tetragonal Cu3 Ta1 Zr2 (P4/mmm) was studied in HSE06, where its atomic volume equals 17 Å³ per atom.
Within MACE-MPA-0 (machine-learned potential), monoclinic Re5 Sc1 (C2/m) is found to have an atomic volume of 15 Å³ per atom.
Within r2SCAN+SOC, tetragonal Hg3 Ir4 Si1 (I4/mmm) is found to have an atomic volume of 16 Å³ per atom.
cubic Pd1 Pt7 (Fm-3m) (pressure: 12 GPa) was studied in PBEsol, where its atomic volume equals 14 Å³ per atom.
Within PBEsol, tetragonal Ge1 Ni6 Ti1 (P4/mmm) is found to have an atomic volume of 11 Å³ per atom.
tetragonal ordered Ta0.4Nb0.6 (I4/mmm) was studied in HSE06, where its atomic volume equals 18 Å³ per atom.
Within rev-vdW-DF2, trigonal Hf2 S4 Se2 Sn1 (P-3m1) is found to have an atomic volume of 24 Å³ per atom.
Within PET-MAD-S 1.6 (machine-learned potential), tetragonal Ag1 Cu1 In1 (I4/mmm) is found to have an atomic volume of 18 Å³ per atom.
Within r²SCAN, trigonal Br2 F4 Pb3 (P-3m1) is found to have an atomic volume of 24 Å³ per atom.
Within HSE06+D3, thiourea (CH4N2S) phase VI (Pnma) (at 4 GPa) is found to have an atomic volume of 9 Å³ per atom.
orthorhombic C1 Cr2 Mo1 (Cmcm) (+0.75% [100] uniaxial strain) was studied in r²SCAN, where its atomic volume equals 11 Å³ per atom.
Within PBEsol, cubic Cd3 Mg1 O1 (Pm-3m) is found to have an atomic volume of 20 Å³ per atom.
Within PBEsol, Heusler NbCo2Al (Fm-3m) (-1% uniaxial strain along [001]) is found to have an atomic volume of 13 Å³ per atom.
Within MEAM (force field), rhombohedral Ni6 Ti7 (R-3m) is found to have an atomic volume of 14 Å³ per atom.
Within PBEsol, tetragonal Fe1 Hf2 Pt1 Sb2 (I-42d) (-2.4% isotropic strain within the (001) plane) is found to have an atomic volume of 19 Å³ per atom.
orthorhombic Ba1 La2 Mg1 O5 (Immm) was studied in rSCAN, where its atomic volume equals 15 Å³ per atom.
rhombohedral As1 In1 S2 (R-3m) was studied in PBEsol, where its atomic volume equals 23 Å³ per atom.
Within PET-OMat-S (machine-learned potential), Nb5Mn4Ru (P4/mmm) is found to have an atomic volume of 15 Å³ per atom.
ScMnPb (Pnma) was studied in PET-OMat-S (machine-learned potential), where its atomic volume equals 22 Å³ per atom.
Within SCAN, tetragonal ordered Sc0.25In0.25Al0.5N (P4/mmm) is found to have an atomic volume of 10 Å³ per atom.
Within r²SCAN, trigonal ordered Sc0.5In0.5N (P3m1) (-2.4% [0001] uniaxial strain) is found to have an atomic volume of 15 Å³ per atom.
Within PBEsol, monoclinic Cd2 Ge3 O8 (C2/m) is found to have an atomic volume of 11 Å³ per atom.
Within HSE06, rhombohedral ordered Mg0.5Cd0.5SnO3 (R3) is found to have an atomic volume of 12 Å³ per atom.
FeCo9Pt2 (P3m1) was studied in EAM (force field), where its atomic volume equals 12 Å³ per atom.